Simulation summary

| compound | symmetry | system | functional | remark | result |
|---|---|---|---|---|---|
| HfO2 | Pca21 | C on O's site next to interstitial H, in its lowest form at each charge | r2SCAN meta-GGA | not checked against measurements | algebraically smallest eigenvalue of Pij, the elastic dipole tensor, in the -1 charge state with EF at the valence-band edge (positive if the crystal expands) 6.8 eV; second-largest principal value of the elastic dipole tensor Pij at q = -1 with the Fermi level at the valence band edge (positive sign for expansion) 10.2 eV; highest elastic dipole principal value for the defect with charge -1, Fermi level at the top of the valence band (expansion positive) 13.5 eV |
| wurtzite GaN alloyed with Zn and Ta at 16.7% and 8.33% of the cation sites, respectively | - | cell relaxed to zero stress, single Ga36Zn8Ta4N48 SQS, all units switched together via the layered hexagonal phase | r2SCAN+rVV10 | - | mean anion displacement relative to the cations 1.277 Å; mean effective charge of an anion over its switching displacement -2.99 e |
| layered hexagonal GaN (layers constrained to be planar) doped with 12.5% Zn on the cation sublattice and charge-compensated by 4.17% vacancies on the N sublattice | - | σ = 0, single SQS configuration, Ga42Zn6N46 | r2SCAN+rVV10 | - | average QTAIM atomic charge of Ga 1.69 e; average QTAIM atomic charge of Zn 1.08 e; average QTAIM atomic charge of N -1.69 e |
| SrTiO3/SrSnO3 superlattice (perovskite structure, (111) orientation) | - | 2 and 2 cation planes in turn, stress-free, space group Pc, pseudocubic axes a ≤ b ≤ c, single domain at 0 K and fixed strain | DFT-LDA | the same calculation in r2SCAN+rVV10 missed its lab check; omits the quantum motion that keeps real SrTiO3 non-polar | minimum eigenvalue of the total (electronic + ionic) dielectric tensor 31.3; intermediate principal static relative permittivity 49.5; largest principal zero-frequency dielectric constant 60.8 |
| ZrO2 | Pca21 | interstitial Co | DD-RSH-CAM | a lower state may be missing; a charge may not be stable; a further charge may be stable; the carriers may be the host's own; this method missed its lab check | q_max (stable charge states) 4 e |
| polar orthorhombic (Pca21) ZrO2 with Ti on 6.25% of the cation sites | - | (111) film at 0% biaxial strain, one quasi-random Zr30Ti2O64 cell, uniform polarization reversal through the tetragonal structure | r2SCAN+rVV10 | this method missed its lab check; real films switch at far lower fields | intrinsic coercive field from max. dE/dP along the path, forward switching 9.0 MV/cm; intrinsic coercive field for backward switching, from the steepest slope of the energy path 9.5 MV/cm |
| dissociation of adsorbed Ti(CH3)Cl3 into Ti(CH2)Cl3* and H* on Si-terminated C54 TiSi2(111) | - | - | harmonic transition-state theory on optB88-vdW//rev-vdW-DF2 | the same calculation in rev-vdW-DF2 missed its lab check on barriers | log10 kf(200 °C) in s⁻¹ 2.7; log10 kf(300 °C) in s⁻¹ 4.4; log10 kf(400 °C) in s⁻¹ 5.7; log₁₀(k_−1/s⁻¹), reverse step, per site with θ = 1 for each reacting adsorbate, T = 300 °C 4.9; log10 of the reaction probability per gas-surface collision at 300 °C -4.1 |
| a-SiO2 with a surface OH coverage of 4.1 per nm² | - | reaction O-H* + TiI4 → O-TiI3* + HI, 1.45 nm² surface unit cell, gas-phase pressure of 10 Pa | transition-state theory on r2SCAN+rVV10 | not checked against measurements; one patch of a glass that a learned potential made; the slab has a lower form | Ea,des of the gaseous product at 250 °C (Arrhenius) 0.15 eV; log10 of the prefactor of desorption of the gaseous product in s⁻¹ at 250 °C 14.3; log10 of the desorption rate constant of the gaseous product in s⁻¹ at 250 °C 12.8 |
| clean W(110) surface | - | acetic acid adsorbed, 1.13 nm² surface unit cell | transition-state theory on r2SCAN+rVV10 | the adsorbed molecule has a nearly broken bond | Arrhenius activation energy for molecular desorption (250 °C) 2.08 eV; lg(A/s⁻¹) for desorption of the undissociated molecule, T = 250 °C 18.9; decadic logarithm of the molecular desorption rate constant in s⁻¹ at 150 °C -5.9; decadic logarithm of the molecular desorption rate constant in s⁻¹ at 250 °C -1.2; decadic logarithm of the molecular desorption rate constant in s⁻¹ at 350 °C 2.0; decadic logarithm of the molecular desorption rate constant in s⁻¹ at 450 °C 4.3 |
| oxidation of the Si-Si linkage in SiH2(OH)-Si(OH)3 (a molecular model of silicon) in aqueous media with H2O2 as the oxidant | - | 3 extra explicit H2O, [etchant] = 1 M, multistep oxidation, not the lowest path found | ωB97M-V/SMD//B3LYP-D4 | this method missed its lab check | Gibbs free energy barrier at 25 °C (largest rise from the reactants or any preceding minimum) 90.5 kJ mol⁻¹ |
| gaseous TeMe(NEt2) | - | - | PBE0-D3(BJ) | - | dipole moment 1.49 D; HOMO energy, E_HOMO -5.78 eV; calculated HOMO–LUMO gap 5.13 eV; ZPE 459.0 kJ mol⁻¹; standard-state entropy at 298 K 426 J/(mol K); calculated harmonic wavenumber of the strongest IR absorption band 2954 1/cm |
| clean (11-20) surface of GaN | - | reaction InCH3(g) → InCH3* (adsorption of a growth species), surface cell area 1.14 nm² | ωB97M-V//r2SCAN+rVV10 | not checked against measurements; includes a rearrangement of the surface | adsorption energy Ead (more negative means stronger binding) -2.32 eV |
| InGaZnO4 (R3m) with H on 2.78% of the O sites (1.4×10²¹ cm⁻³) | - | crystal with Ga and Zn in separate layers, periodic array of neutral dopants, site beside 1 Ga and 3 Zn, at the undoped r2SCAN lattice, site symmetry m, no spin-orbit coupling | LAK on r2SCAN geometries | the same calculation in HSE06 missed its lab check | Fermi level position with respect to the valence band edge (EF − Ev) 3.382 eV; blue shift of the absorption edge 1.415 eV; optical effective mass of electrons m*_opt 0.518 m₀; ħω_p 1.91 eV |
| the aqueous oxidation of the Si-Si bond of Si(OSiH3)(SiH3)(OH)-SiH3 (a cluster model of silicon with oxygen) by H2O2 | - | 3 further explicit waters, etchant at 1 mol/L, multistep oxidation | ωB97M-V/C-PCM//B3LYP-D4 | this method missed its lab check; the change with temperature is unreliable | base-10 logarithm of the per-bond Eyring rate in s⁻¹ at 80 °C and an etchant concentration of 1 mol L⁻¹ -3.4 |
| O-site N in amorphous In-Zn mixed oxide ([In]:[Zn] = 1:1) | - | O site, original bond lengths Zn–O 1.95 Å, In–O 2.07 Å, Zn–O 2.08 Å, In–O 2.14 Å | r2SCAN meta-GGA | a learned potential made the glass; not checked against measurements, and a related check on crystals missed; one site in one model | (+1/-1) defect level above the top of the valence band 0.22 eV |
| Al/Al(111), single adatom at a B-type step with alternating Al and Sb edge atoms | - | - | GGA-PBEsol | the same calculation in r2SCAN+rVV10 missed its lab check on barriers; the added element's arrangement is assumed | Ea for hopping on the upper terrace 0.070 eV |
| BaTiO3 (perovskite, 8 f.u. cell, 1 Mg in place of Ba) | - | space group P4mm, zero stress, pseudocubic axes with a ≤ b ≤ c | DFT-LDA | not checked against measurements | unit-cell edge length a 3.906 Å; unit cell parameter b 3.906 Å; unit-cell edge length c 4.022 Å; volume per f.u. 61.36 Å3; mean octahedron–anion–octahedron bond angle 172.4 deg |
| amorphous In-Ga-Zn oxide (In:Ga:Zn = 1:3:2) | - | O atom (bonded to 1 Ga and 2 Zn; 3.27 Å from the defect) at interstitial H (charge -1; as H on metal; nearest metals Zn at 1.6 Å, In at 2.1 Å, Ga at 2.4 Å, Ga at 3.1 Å and Ga at 3.2 Å) | r2SCAN meta-GGA | not checked against measurements; a learned potential made the glass; usually not the lowest form at this charge; includes a lasting rearrangement of the glass; without the cell's charged background, about 0.2 eV higher per unit of positive charge; with the core hole its sign may differ | O 1s binding energy shift without final-state effects, relative to the O average in the defect-free film -0.05 eV; initial-state O 1s core-level binding energy shift relative to the same atom in the defect-free structure 0.09 eV |
| 4H-silicon carbide | - | Cu_Si center, 4H polytype, charge -2, spin 1/2, on the hexagonal site of Si, about Cs symmetry, nucleus: Cu with 4 C at 2.01 to 2.05 Å, part of the defect and with the most spin | HSE06 hybrid DFT | transition-metal guests' couplings missed their lab check; much of the isotropic part may be the PAW potential's error; the orbital term is left out, and may be large | copper-63 hyperfine interaction along the principal axis of weakest coupling -31.4 MHz; intermediate-magnitude principal value of the ⁶³Cu hyperfine tensor 83.4 MHz; ⁶³Cu principal hyperfine coupling constant (largest in magnitude) -483 MHz; core-electron part A1c of the ⁶³Cu contact hyperfine coupling -116 MHz |
| isolated neutral Ar–W atom pair | - | lowest-energy electronic solution found, vs. two non-interacting atoms | scalar-relativistic Hartree-Fock | not checked against measurements | potential energy of interaction with the atoms 0.3 Å apart 7723.1 eV; potential energy of interaction with the atoms 0.35 Å apart 5162.5 eV; potential energy of interaction with the atoms 0.4 Å apart 3565.3 eV; potential energy of interaction with the atoms 0.45 Å apart 2505.6 eV; potential energy of interaction with the atoms 0.5 Å apart 1797.7 eV; potential energy of interaction with the atoms 0.6 Å apart 994.8 eV |
| (010) surface of α-MoO3 with 3.1 HF per nm² adsorbed on the clean surface | - | surface unit cell of 1.29 nm² | r2SCAN+rVV10 | the slab may be too thin | Q_Bader (mean) of added F bound to 1 H -0.76 e; average F-H distance for added F with 1 bonded H neighbors 0.958 Å |
| bare (100) face of TiN | - | Si atom (in C3H7Cl2Si; bonded to C and 2 Cl, and to Ti of the surface) of reacted Si(nPr)Cl3 (split into C3H7Cl2Si (on Ti) and Cl (on Ti)), adsorption density 0.86 nm⁻² | RPBE ΔSCF on r2SCAN+rVV10 geometries | its lab check passed, but had no case like this; other products may be lower | EB(Si 2p3/2) (EF = 0, calibrated to one experimental line) 101.06 eV |
| clean Pt(111) surface | - | Cl atom (bonded to 3 Pt of the surface; one of 2 alike) of the adsorbed product of the step MoO2Cl* → MoO2* + Cl* (earlier: MoO2Cl2 dissociates at its bond to Cl), adsorption density 0.94 nm⁻² | r2SCAN on r2SCAN+rVV10 geometries | the program warned about the relaxation's electronic state; the product may have lower forms | Bader charge on Cl in the ground state -0.28 e; QTAIM charge of Cl in the presence of the core hole, including the hole's charge 0.05 e; Bader electrons gained by the adsorbate upon core-hole creation (overestimates the charge transfer) 0.71 |
| CH2N(a) → HCN(a) + H(a) on the Si-terminated (112) face of the tetragonal polymorph of WSi2 | - | - | r2SCAN+rVV10//rev-vdW-DF2 | the same calculation in rev-vdW-DF2 missed its lab check; the barrier may be too low, as DFT didn't follow the whole path | forward barrier Ea,fwd, referenced to the adsorbed reactant 1.43 eV |